DFT results

crystal, symmetry, case, method, remark, result
Mo, Im-3m, In on Mo's site, PBEsol + defect scattering theory, -, residual resistivity per atomic percent in the dilute limit 5.94 μΩ cm per at.%
TiSi₂ (titanium disilicide), "Fddd, no. 70", "Re incorporated on the Ti sublattice, with a the shortest axis and c the longest", r2SCAN + defect scattering theory, not checked against measurements, "average residual resistivity per at.% over crystal directions, dilute limit 12.2 μΩ cm per at.%; residual resistivity increase per at.% of defects along [100], dilute limit 11.6 μΩ cm per at.%; b-axis residual resistivity per atomic percent in the dilute limit 12.2 μΩ cm per at.%; dilute-limit defect resistivity per at.% for current along c 13.0 μΩ cm per at.%"
Al₅W, "P6₃22, no. 182", "W on the Al site, the 2b Al site", r2SCAN + defect scattering theory, "not checked against measurements; only the initial slope, as a whole at.% may add far less", "average residual resistivity per at.% over crystal directions, dilute limit 53.5 μΩ cm per at.%; residual resistivity increase per at.% of defects along [100], dilute limit 46.4 μΩ cm per at.%; dilute-limit defect resistivity per at.% for current along c 67.6 μΩ cm per at.%"
NiSi (nickel monosilicide), "Pnma, no. 62", Ti incorporated on the Ni sublattice, PBEsol + defect scattering theory, not checked against measurements, "average residual resistivity per at.% over crystal directions, dilute limit 43.1 μΩ cm per at.%"